First-principles data

According to r2SCAN meta-GGA, Si at an W site in a-W36Si14N50 (mean over sites) (remark: not checked against measurements; a learned potential made the glass; sites were chosen for an easy hop of the host's atom) has a binding energy to a neighbouring W vacancy (positive if they attract) of 0.30 eV.
At the r2SCAN meta-GGA level, Pd at an W site in a-W36Si14N50 (mean over sites) (remark: not checked against measurements; a learned potential made the glass; only 1 site gave a value; sites were chosen for an easy hop of the host's atom) shows a binding energy to a neighbouring W vacancy (positive if they attract) of 0.76 eV.
At the RPBE on r2SCAN geometries level, Ta at an W site in a-Ta40W35Si25 (mean over sites) (remark: not checked against measurements; a learned potential made the glass; only 2 sites gave a value; sites were chosen for an easy hop of the host's atom) shows a binding energy to a neighbouring W vacancy (positive if they attract) of -0.02 eV, a barrier to hop into a neighbouring W vacancy of 1.17 eV and an activation energy of the vacancy hop relative to W's own (barrier difference less binding) of -0.23 eV.
According to PBEsol on r2SCAN geometries, P at an W site in a-WSi2 (mean over sites) (remark: not checked against measurements; a learned potential made the glass; some hops differ from the host atom's; only 2 sites gave a value; sites were chosen for an easy hop of the host's atom) has a binding energy to a neighbouring W vacancy (positive if they attract) of 0.44 eV and an activation energy of the vacancy hop relative to W's own (barrier difference less binding) of -1.33 eV.
According to r2SCAN meta-GGA, Hf at an W site in a-WSi2 (mean over sites) (remark: not checked against measurements; a learned potential made the glass; only 2 sites gave a value; sites were chosen for an easy hop of the host's atom) has a binding energy to a neighbouring W vacancy (positive if they attract) of -0.13 eV.
According to RPBE on r2SCAN geometries, Sn on W's site in amorphous W39Si23N38 (mean over sites) (remark: not checked against measurements; a learned potential made the glass; only 2 sites gave a value; sites were chosen for an easy hop of the host's atom) has a binding energy to a neighbouring W vacancy (positive if they attract) of 0.67 eV.
At the RPBE on r2SCAN geometries level, Si on W's site in amorphous W39Si23N38 (mean over sites) (remark: not checked against measurements; a learned potential made the glass; only 2 sites gave a value; sites were chosen for an easy hop of the host's atom) shows a binding energy to a neighbouring W vacancy (positive if they attract) of 0.13 eV and an activation energy of the vacancy hop relative to W's own (barrier difference less binding) of -0.55 eV.
At the PBEsol on r2SCAN geometries level, La on W's site in amorphous WSi2 (mean over sites) (remark: not checked against measurements; a learned potential made the glass; some hops differ from the host atom's; only 2 sites gave a value; sites were chosen for an easy hop of the host's atom) shows a binding energy to a neighbouring W vacancy (positive if they attract) of 1.96 eV.